First-principles data

non-crystalline Al2O3 with 7.2 surface OH groups per square nanometer, reaction [C3H4F3S]* + MoCl5 → Cl* + [C3H4F3S]MoCl4 at a full inhibitor layer of CF3C2H4SH (bound by CF3C2H4SH + OH* → C3H4SF3* + H2O; 2.7 per nm²), less one molecule per cell,, 1.11 nm² slab cell, gas phase at 10 Pa; transition-state theory on r2SCAN+rVV10 (remark: not checked against measurements; from a constrained structure, not a true saddle; one patch of a glass that a learned potential made; the products lie above the transition state; the slab has a lower form; with estimated vibrations); log10 of the net rate per site in s⁻¹ at 250 °C, ignoring competing reactions: 4.1; log10 of the net rate per site in s⁻¹ at 400 °C, ignoring competing reactions: 4.1; log10 of the net rate per site in s⁻¹ at 550 °C, ignoring competing reactions: 4.0
clean Cu(111), reaction HfCp(NMe2)3 → C11H22HfN3* + H* (by C-H scission; HfCp(NMe2)3 = (cyclopentadienyl)tris(dimethylamido)hafnium) at a full inhibitor layer of 1,3-dimethylimidazol-2-ylidene (bound by IMe → C5H7N2* + ½ H2; 3.4 per nm²), less one molecule per cell,, 1.48 nm² slab cell, gas phase at 10 Pa; transition-state theory on r2SCAN+rVV10 (remark: not checked against measurements; a higher saddle may lie on the way; a product has no bond to the surface, and might desorb; an unconfirmed saddle; assumes that the H is carried off; the inhibitors move aside, over an unknown barrier; with estimated vibrations); log10 of the net rate per site in s⁻¹ at 150 °C, ignoring competing reactions: -9.6; log10 of the net rate per site in s⁻¹ at 250 °C, ignoring competing reactions: -8.2; log10 of the net rate per site in s⁻¹ at 350 °C, ignoring competing reactions: -7.3
non-crystalline SiO2 with 4.1 surface OH groups per square nanometer, reaction O-[C5H13O2Si]* + Hf(OtBu)4 → O-Hf(OtBu)3* + [C5H13O2Si]OtBu (Hf(OtBu)4 = tetrakis(tert-butoxo)hafnium) at a full inhibitor layer of trimethoxy(propyl)silane (bound by Si(nPr)(OMe)3 + H* → SiC5H13O2* + CH4O; 2.8 per nm²), less one molecule per cell,, 1.45 nm² slab cell, gas phase at 10 Pa; transition-state theory on ωB97M-V//r2SCAN+rVV10 (remark: not checked against measurements; an unconfirmed saddle; crowded by its periodic images; one patch of a glass that a learned potential made; the separated products may be too high; the slab has a lower form; with estimated vibrations); log10 of the net rate per site in s⁻¹ at 150 °C, ignoring competing reactions: -20.8; log10 of the net rate per site in s⁻¹ at 250 °C, ignoring competing reactions: -18.5; log10 of the net rate per site in s⁻¹ at 350 °C, ignoring competing reactions: -17.0
β-Si3N4(0001) with surface group densities of 6.0 nm⁻² (OH) and 6.0 nm⁻² (NH), reaction O-H* + HfCl4 → O-HfCl3* + HCl at a full inhibitor layer of (dimethylamino)trimethylsilane (bound by SiMe3(NMe2) + H* → SiC3H9* + C2H7N; 2.0 per nm²), 1.50 nm² slab cell, gas phase at 10 Pa; transition-state theory on HSE06-D3(BJ)//r2SCAN+rVV10 (remark: not checked against measurements; from a constrained structure, not a true saddle; the slab has a lower form; with estimated vibrations); log10 of the net rate per site in s⁻¹ at 150 °C, ignoring competing reactions: -10.7; log10 of the net rate per site in s⁻¹ at 250 °C, ignoring competing reactions: -8.9; log10 of the net rate per site in s⁻¹ at 350 °C, ignoring competing reactions: -7.6
bare W(110), reaction Zr(NMe2)4 → Zr(NMe2)3* + NMe2* (Zr(NMe2)4 = tetrakis(dimethylamido)zirconium) at a full inhibitor layer of bis(dimethylamino)dimethylsilane (bound by SiMe2(NMe2)2 → SiC4H12N* + C2H6N*; 1.3 per nm²), 1.48 nm² cell, gas at 10 Pa; transition-state theory on optB88-vdW//r2SCAN+rVV10 (remark: not checked against measurements; a product has no bond to the surface, and might desorb; includes a rearrangement of the surface; the inhibitors move aside, over an unknown barrier; with estimated vibrations); log10 of the net rate per site in s⁻¹ at 150 °C, ignoring competing reactions: -19.4; log10 of the net rate per site in s⁻¹ at 250 °C, ignoring competing reactions: -17.0; log10 of the net rate per site in s⁻¹ at 350 °C, ignoring competing reactions: -15.3
clean Ru(0001), reaction MoO2Cl2 → MoO2Cl* + Cl* at a full inhibitor layer of 3-hexyne (bound by hexyne → C6H9* + ½ H2; 3.2 per nm²), 1.57 nm² slab cell, gas phase at 10 Pa; transition-state theory on optB88-vdW//r2SCAN+rVV10 (remark: not checked against measurements; no saddle was found; the product can fall back, so it assumes a further step that takes 1 s; the products lie above the transition state; with estimated vibrations); log10 of the net rate per site in s⁻¹ at 250 °C, ignoring competing reactions: -16.1; log10 of the net rate per site in s⁻¹ at 400 °C, ignoring competing reactions: -15.5; log10 of the net rate per site in s⁻¹ at 550 °C, ignoring competing reactions: -15.1
amorphous HfO2 with 6.7 OH per nm², reaction O-H* + Hf(MeCp)2Me2 → O-Hf(MeCp)Me2* + MeCpH (Hf(MeCp)2Me2 = dimethylbis(methylcyclopentadienyl)hafnium) at a full inhibitor layer of butanethiol (bound by BuSH + OH* → C4H9S* + H2O; 3.3 per nm²), less one molecule per cell,, 1.19 nm² cell, gas at 10 Pa; transition-state theory on r2SCAN+rVV10 (remark: not checked against measurements; an unconfirmed saddle; one patch of a glass that a learned potential made; the separated products may be too high; with estimated vibrations); log10 of the net rate per site in s⁻¹ at 150 °C, ignoring competing reactions: -7.8; log10 of the net rate per site in s⁻¹ at 250 °C, ignoring competing reactions: -6.8; log10 of the net rate per site in s⁻¹ at 350 °C, ignoring competing reactions: -6.1
bare TiN(100), reaction [C2H3O2]* + Ru(C6H6)(chd) → [C2H3O2]Ru(C6H6)* + chd (Ru(C6H6)(chd) = (benzene)(1,3-cyclohexadiene)ruthenium) at a full inhibitor layer of acetic acid (bound by AcOH → C2H3O2* + ½ H2; 5.6 per nm²), less one molecule per cell,, 1.78 nm² cell, gas at 10 Pa; transition-state theory on r2SCAN+rVV10 (remark: not checked against measurements; from a constrained structure, not a true saddle; its electronic state is in doubt; the final products' energy is unknown; with estimated vibrations); log10 of the net rate per site in s⁻¹ at 150 °C, ignoring competing reactions: -39.6; log10 of the net rate per site in s⁻¹ at 250 °C, ignoring competing reactions: -32.2; log10 of the net rate per site in s⁻¹ at 350 °C, ignoring competing reactions: -27.2